Calculated properties

We ran DFT-r2SCAN on LaTiN2 in Pmmn and found that its field gradient Vzz (La) is -7.02 ×10²¹ V/m², its field gradient's asymmetry (La) is 0.39, its quadrupole coupling size (La) is 35.0 MHz, its highest NQR line (La) is 7.38 MHz, its field gradient Vzz (Ti) is -3.65 ×10²¹ V/m² and its field gradient's asymmetry (Ti) is 0.58. We ran DFT-r2SCAN on La2RhPt4Sn3 in P-4m2 and found that its field gradient Vzz (La) is 7.66 ×10²¹ V/m², its field gradient's asymmetry (La) is 0.38, its quadrupole coupling size (La) is 38.2 MHz, its highest NQR line (La) is 8.06 MHz, its field gradient Vzz (Rh) is -4.42 ×10²¹ V/m² and its field gradient's asymmetry (Rh) is 0.00. When Ca2SiS4 in Ama2 is calculated with DFT-r2SCAN, the field gradient Vzz (Si) is 0.63 ×10²¹ V/m² and the field gradient's asymmetry (Si) is 0.65. When Hf3RhPd2Al3 in P-62m is calculated with DFT-r2SCAN, the field gradient Vzz (Pd) is 14.9 ×10²¹ V/m², the field gradient's asymmetry (Pd) is 0.00, the quadrupole coupling size (Pd) is 238 MHz, the highest NQR line (Pd) is 71.3 MHz, the field gradient Vzz (Al) is 0.53 ×10²¹ V/m² and the field gradient's asymmetry (Al) is 0.09. We ran DFT-r2SCAN on Nb2Cr4Ga3C3 in C2/c and found that its field gradient Vzz (Nb) is -1.41 ×10²¹ V/m², its field gradient's asymmetry (Nb) is 0.28, its quadrupole coupling size (Nb) is 10.9 MHz and its highest NQR line (Nb) is 1.80 MHz. We ran r2SCAN+rVV10 on KLiGaI3 in P21/m and found that its field gradient Vzz (K) is 0.63 ×10²¹ V/m², its field gradient's asymmetry (K) is 0.14, its quadrupole coupling size (K) is 0.921 MHz, its highest NQR line (K) is 0.462 MHz, its field gradient Vzz (Li) is -0.037 ×10²¹ V/m² and its field gradient's asymmetry (Li) is 0.70. When Li4Cd in C2/m is calculated with DFT-r2SCAN, the field gradient Vzz (Cd) is 1.86 ×10²¹ V/m² and the field gradient's asymmetry (Cd) is 0.07. When Cm2Rh3Cu in R-3m is calculated with DFT-r2SCAN, the field gradient Vzz (Rh) is -8.80 ×10²¹ V/m², the field gradient's asymmetry (Rh) is 0.48, the field gradient Vzz (Cu) is -4.41 ×10²¹ V/m², the field gradient's asymmetry (Cu) is 0.00, the quadrupole coupling size (Cu) is 23.5 MHz and the highest NQR line (Cu) is 11.7 MHz. We ran DFT-r2SCAN on ScCuAg in P4/mmm and found that its field gradient Vzz (Cu) is -2.88 ×10²¹ V/m², its field gradient's asymmetry (Cu) is 0.00, its quadrupole coupling size (Cu) is 15.3 MHz, its highest NQR line (Cu) is 7.65 MHz, its field gradient Vzz (Ag) is -1.92 ×10²¹ V/m² and its field gradient's asymmetry (Ag) is 0.00. We ran DFT-r2SCAN on YV2Co2 in I4/mmm and found that its field gradient Vzz (Co) is -3.88 ×10²¹ V/m², its field gradient's asymmetry (Co) is 0.00, its quadrupole coupling size (Co) is 39.4 MHz and its highest NQR line (Co) is 8.45 MHz. When TlCu2OsCl8 in P-1 is calculated with r2SCAN+U+rVV10, the field gradient Vzz (Tl) is -9.87 ×10²¹ V/m², the field gradient's asymmetry (Tl) is 0.32, the field gradient Vzz (Cu) is -3.20 ×10²¹ V/m², the field gradient's asymmetry (Cu) is 0.42, the quadrupole coupling size (Cu) is 17.0 MHz and the highest NQR line (Cu) is 8.76 MHz. When Ag3SiSe4 in I-42m is calculated with r2SCAN+rVV10, the field gradient Vzz (Si) is 0.04 ×10²¹ V/m², the field gradient Vzz (Se) is 20.1 ×10²¹ V/m² and the field gradient's asymmetry (Se) is 0.03.